{"compound": "C₁₈H₂₈CuN₆O₁₀", "space_group": "P1̄", "method": "r2SCAN+rVV10 shifted to the HSE06 gap", "calculated absorption onset relative to the band gap [eV]": 0.03, "lowest photon energy with direct absorption coefficient α_dir ≥ 10 μm⁻¹ [eV]": 4.72, "α at 589 nm (direct transitions only) [per μm]": 0.00, "ideal solar conversion efficiency of a 0.5 micron thick PV cell without phonon-assisted absorption [%]": 6.2}
{"compound": "Th2NpN5", "space_group": "C2/c", "method": "r2SCAN shifted to the HSE06 gap + spin-orbit coupling", "calculated absorption onset relative to the band gap [eV]": 0.00, "lowest photon energy with direct absorption coefficient α_dir ≥ 10 μm⁻¹ [eV]": 2.45, "α at 589 nm (direct transitions only) [per μm]": 9.2, "ideal solar conversion efficiency of a 0.5 micron thick PV cell without phonon-assisted absorption [%]": 28.4}
{"compound": "Na2CaTeS4", "space_group": "Imma", "method": "r2SCAN shifted to the HSE06 gap", "calculated absorption onset relative to the band gap [eV]": 0.73, "lowest photon energy with direct absorption coefficient α_dir ≥ 10 μm⁻¹ [eV]": 2.39, "α at 589 nm (direct transitions only) [per μm]": 4.8, "ideal solar conversion efficiency of a 0.5 micron thick PV cell without phonon-assisted absorption [%]": 13.7}
{"compound": "CaGeF", "space_group": "R-3m", "method": "r2SCAN shifted to the HSE06 gap", "calculated absorption onset relative to the band gap [eV]": 0.35, "lowest photon energy with direct absorption coefficient α_dir ≥ 10 μm⁻¹ [eV]": 2.34, "α at 589 nm (direct transitions only) [per μm]": 0.54, "ideal solar conversion efficiency of a 0.5 micron thick PV cell without phonon-assisted absorption [%]": 16.4}
{"compound": "CuBr", "space_group": "P63/mmc", "method": "r2SCAN shifted to the HSE06 gap", "calculated absorption onset relative to the band gap [eV]": 0.11, "lowest photon energy with direct absorption coefficient α_dir ≥ 10 μm⁻¹ [eV]": 3.96, "α at 589 nm (direct transitions only) [per μm]": 0.084, "ideal solar conversion efficiency of a 0.5 micron thick PV cell without phonon-assisted absorption [%]": 18.1}
{"compound": "KSrP", "space_group": "Pnma", "method": "r2SCAN+rVV10 shifted to the HSE06 gap", "calculated absorption onset relative to the band gap [eV]": 0.25, "lowest photon energy with direct absorption coefficient α_dir ≥ 10 μm⁻¹ [eV]": 3.05, "α at 589 nm (direct transitions only) [per μm]": 0.00, "ideal solar conversion efficiency of a 0.5 micron thick PV cell without phonon-assisted absorption [%]": 10.5}
{"compound": "PbGe3S4", "space_group": "Pm", "method": "r2SCAN+rVV10 shifted to the HSE06 gap", "calculated absorption onset relative to the band gap [eV]": 0.48, "lowest photon energy with direct absorption coefficient α_dir ≥ 10 μm⁻¹ [eV]": 2.41, "α at 589 nm (direct transitions only) [per μm]": 3.0, "ideal solar conversion efficiency of a 0.5 micron thick PV cell without phonon-assisted absorption [%]": 17.4}
{"compound": "CrV₂O₄", "space_group": "I4₁/a", "method": "r2SCAN+U shifted to the HSE06 gap", "calculated absorption onset relative to the band gap [eV]": 0.32, "lowest photon energy with direct absorption coefficient α_dir ≥ 10 μm⁻¹ [eV]": 2.25, "α at 589 nm (direct transitions only) [per μm]": 0.00, "ideal solar conversion efficiency of a 0.5 micron thick PV cell without phonon-assisted absorption [%]": 15.7}
{"compound": "C₂₀H₁₂N₂O₈", "space_group": "P1̄", "method": "r2SCAN+rVV10 shifted to the HSE06 gap", "calculated absorption onset relative to the band gap [eV]": 0.00, "lowest photon energy with direct absorption coefficient α_dir ≥ 10 μm⁻¹ [eV]": 3.92, "α at 589 nm (direct transitions only) [per μm]": 0.00, "ideal solar conversion efficiency of a 0.5 micron thick PV cell without phonon-assisted absorption [%]": 13.9}
{"compound": "RbNd₂CuS₄", "space_group": "Cmcm", "method": "r2SCAN shifted to the HSE06 gap", "remark": "4f levels left out", "calculated absorption onset relative to the band gap [eV]": 1.19, "lowest photon energy with direct absorption coefficient α_dir ≥ 10 μm⁻¹ [eV]": 3.42, "α at 589 nm (direct transitions only) [per μm]": 0.70, "ideal solar conversion efficiency of a 0.5 micron thick PV cell without phonon-assisted absorption [%]": 11.7}
{"compound": "MgFe₂PaO₆", "space_group": "R3", "method": "r2SCAN+U shifted to the HSE06 gap", "calculated absorption onset relative to the band gap [eV]": 1.24, "lowest photon energy with direct absorption coefficient α_dir ≥ 10 μm⁻¹ [eV]": 3.14, "α at 589 nm (direct transitions only) [per μm]": 0.00, "ideal solar conversion efficiency of a 0.5 micron thick PV cell without phonon-assisted absorption [%]": 1.4}
{"compound": "ScRuH₃", "space_group": "Cmc2₁", "method": "r2SCAN shifted to the HSE06 gap", "calculated absorption onset relative to the band gap [eV]": 0.16, "lowest photon energy with direct absorption coefficient α_dir ≥ 10 μm⁻¹ [eV]": 1.93, "α at 589 nm (direct transitions only) [per μm]": 14, "ideal solar conversion efficiency of a 0.5 micron thick PV cell without phonon-assisted absorption [%]": 25.1}
{"compound": "ordered LiNbSe₀.₅S₁.₅", "space_group": "P3m1", "method": "r2SCAN shifted to the HSE06 gap", "calculated absorption onset relative to the band gap [eV]": 0.69, "lowest photon energy with direct absorption coefficient α_dir ≥ 10 μm⁻¹ [eV]": 1.90, "α at 589 nm (direct transitions only) [per μm]": 20, "ideal solar conversion efficiency of a 0.5 micron thick PV cell without phonon-assisted absorption [%]": 14.8}
{"compound": "MnGeO₄", "space_group": "I4₁md", "method": "r2SCAN+U shifted to the HSE06 gap", "calculated absorption onset relative to the band gap [eV]": 0.68, "lowest photon energy with direct absorption coefficient α_dir ≥ 10 μm⁻¹ [eV]": 3.52, "α at 589 nm (direct transitions only) [per μm]": 0.00, "ideal solar conversion efficiency of a 0.5 micron thick PV cell without phonon-assisted absorption [%]": 2.6}
{"compound": "Cs₂Bi₂ZnSe₅", "space_group": "Pnma", "method": "r2SCAN shifted to the HSE06 gap + spin-orbit coupling", "calculated absorption onset relative to the band gap [eV]": 0.08, "lowest photon energy with direct absorption coefficient α_dir ≥ 10 μm⁻¹ [eV]": 2.01, "α at 589 nm (direct transitions only) [per μm]": 13, "ideal solar conversion efficiency of a 0.5 micron thick PV cell without phonon-assisted absorption [%]": 29.3}
{"compound": "K₄Sr₂TiP₄", "space_group": "Cc", "method": "r2SCAN+rVV10 shifted to the HSE06 gap", "calculated absorption onset relative to the band gap [eV]": 0.14, "lowest photon energy with direct absorption coefficient α_dir ≥ 10 μm⁻¹ [eV]": 2.49, "α at 589 nm (direct transitions only) [per μm]": 0.00, "ideal solar conversion efficiency of a 0.5 micron thick PV cell without phonon-assisted absorption [%]": 16.3}